[r²SCAN] Li2CaSiO4 in No. 121: rms displacement along one axis at 298 K (Li) = 0.100 Å, rms displacement along one axis at 298 K (Ca) = 0.084 Å, rms displacement along one axis at 298 K (Si) = 0.063 Å, rms displacement along one axis at 298 K (O) = 0.083 Å
[r2SCAN+rVV10] Ba2ZnBi2 in No. 72: rms displacement along one axis at 298 K (Ba) = 0.120 Å, rms displacement along one axis at 298 K (Zn) = 0.121 Å, rms displacement along one axis at 298 K (Bi) = 0.113 Å
[r²SCAN] Na2Sb4O7 in C2/c: rms displacement along one axis at 298 K (Na) = 0.151 Å, rms displacement along one axis at 298 K (Sb) = 0.116 Å, rms displacement along one axis at 298 K (O) = 0.132 Å
[r²SCAN] Mn3B4 in Immm: rms displacement along one axis at 298 K (Mn) = 0.052 Å, rms displacement along one axis at 298 K (B) = 0.061 Å
[r2SCAN+U] Ca5Cr3O12Cl in No. 173: rms displacement along one axis at 298 K (Ca) = 0.103 Å, rms displacement along one axis at 298 K (Cr) = 0.087 Å, rms displacement along one axis at 298 K (Cl) = 0.139 Å, rms displacement along one axis at 298 K (O) = 0.114 Å
[r2SCAN+U] MgCrV(PO4)2F2 in No. 2: rms displacement along one axis at 298 K (Mg) = 0.082 Å, rms displacement along one axis at 298 K (Cr) = 0.063 Å, rms displacement along one axis at 298 K (V) = 0.066 Å, rms displacement along one axis at 298 K (P) = 0.065 Å, rms displacement along one axis at 298 K (O) = 0.092 Å, rms displacement along one axis at 298 K (F) = 0.086 Å
[r²SCAN] Ta3W in P4/mmm: rms displacement along one axis at 298 K (Ta) = 0.068 Å, rms displacement along one axis at 298 K (W) = 0.066 Å
[r²SCAN] CaRu2As2 in No. 139: rms displacement along one axis at 298 K (Ca) = 0.100 Å, rms displacement along one axis at 298 K (Ru) = 0.072 Å, rms displacement along one axis at 298 K (As) = 0.073 Å
[r2SCAN+U+rVV10] CoZrBr6 in No. 15: rms displacement along one axis at 298 K (Co) = 0.142 Å, rms displacement along one axis at 298 K (Zr) = 0.133 Å, rms displacement along one axis at 298 K (Br) = 0.147 Å
[r²SCAN] Hg(OH)F in No. 19: rms displacement along one axis at 298 K (Hg) = 0.128 Å, rms displacement along one axis at 298 K (O) = 0.136 Å, rms displacement along one axis at 298 K (H) = 0.167 Å, rms displacement along one axis at 298 K (F) = 0.151 Å
[r²SCAN] Co8RuS8 in Fm-3m: rms displacement along one axis at 298 K (Co) = 0.065 Å, rms displacement along one axis at 298 K (Ru) = 0.057 Å, rms displacement along one axis at 298 K (S) = 0.066 Å
[r2SCAN+U] Na2TiCl4 in No. 55: rms displacement along one axis at 298 K (Na) = 0.167 Å, rms displacement along one axis at 298 K (Ti) = 0.115 Å, rms displacement along one axis at 298 K (Cl) = 0.132 Å
[r2SCAN+U] K2VBr2F4 in Fmmm: rms displacement along one axis at 298 K (K) = 0.164 Å, rms displacement along one axis at 298 K (V) = 0.142 Å, rms displacement along one axis at 298 K (Br) = 0.165 Å, rms displacement along one axis at 298 K (F) = 0.198 Å
[r2SCAN+rVV10] CuAlSnSe4 in No. 82: rms displacement along one axis at 298 K (Cu) = 0.133 Å, rms displacement along one axis at 298 K (Al) = 0.103 Å, rms displacement along one axis at 298 K (Sn) = 0.103 Å, rms displacement along one axis at 298 K (Se) = 0.106 Å
[r2SCAN+U] Ba3Zr2VO9 in No. 12: rms displacement along one axis at 298 K (Ba) = 0.077 Å, rms displacement along one axis at 298 K (Zr) = 0.056 Å, rms displacement along one axis at 298 K (V) = 0.060 Å, rms displacement along one axis at 298 K (O) = 0.084 Å
[r2SCAN+U] ZnCoTi(PO4)3 in R3c: rms displacement along one axis at 298 K (Zn) = 0.114 Å, rms displacement along one axis at 298 K (Co) = 0.078 Å, rms displacement along one axis at 298 K (Ti) = 0.070 Å, rms displacement along one axis at 298 K (P) = 0.071 Å, rms displacement along one axis at 298 K (O) = 0.102 Å
[r²SCAN] Ir2O2F3 in C2/c: rms displacement along one axis at 298 K (Ir) = 0.056 Å, rms displacement along one axis at 298 K (O) = 0.078 Å, rms displacement along one axis at 298 K (F) = 0.088 Å
[r2SCAN+U] CaCu3Co4O12 in No. 204: rms displacement along one axis at 298 K (Ca) = 0.076 Å, rms displacement along one axis at 298 K (Cu) = 0.055 Å, rms displacement along one axis at 298 K (Co) = 0.049 Å, rms displacement along one axis at 298 K (O) = 0.070 Å
[r2SCAN+U] hexagonal delafossite AgFeO2: rms displacement along one axis at 298 K (Ag) = 0.095 Å, rms displacement along one axis at 298 K (Fe) = 0.073 Å, rms displacement along one axis at 298 K (O) = 0.077 Å
[r²SCAN] Ca2(Se2O5)(SeO3) in No. 2: rms displacement along one axis at 298 K (Ca) = 0.097 Å, rms displacement along one axis at 298 K (Se) = 0.103 Å, rms displacement along one axis at 298 K (O) = 0.121 Å
[r²SCAN] Ca3Ga2P4 in No. 15: rms displacement along one axis at 298 K (Ca) = 0.109 Å, rms displacement along one axis at 298 K (Ga) = 0.088 Å, rms displacement along one axis at 298 K (P) = 0.090 Å
[r²SCAN] Cs2LuF5 in No. 12: rms displacement along one axis at 298 K (Cs) = 0.139 Å, rms displacement along one axis at 298 K (Lu) = 0.103 Å, rms displacement along one axis at 298 K (F) = 0.161 Å
[r²SCAN] ScMnGe in No. 189: rms displacement along one axis at 298 K (Sc) = 0.078 Å, rms displacement along one axis at 298 K (Mn) = 0.081 Å, rms displacement along one axis at 298 K (Ge) = 0.077 Å
[r²SCAN] La5Ta2O12 in No. 12: rms displacement along one axis at 298 K (La) = 0.069 Å, rms displacement along one axis at 298 K (Ta) = 0.064 Å, rms displacement along one axis at 298 K (O) = 0.084 Å